Computed values

compound & symmetry & system & theory & result \\
\hline
orthorhombic Nb2Si & Pnma & - & DFT-r2SCAN & calculated band gap 0.00 eV \\
trigonal Hf3C2N & P-3m1 & H_{i} & DFT-r2SCAN & binding energy Eb of one inserted H atom -1.45 eV; change in cell volume induced by one extra hydrogen atom 2.7 Å3; Δμ_tot of the cell upon incorporation of a single H atom 0.00 μ_B \\
monoclinic K2WO4(1 0 0) surface & C2/m & - & r2SCAN+rVV10 & E_surf 0.37 J/m2 \\
La2Pt3GaSi4 & P-4m2 & (103) surface & DFT-r2SCAN & E_surf 1.36 J/m2 \\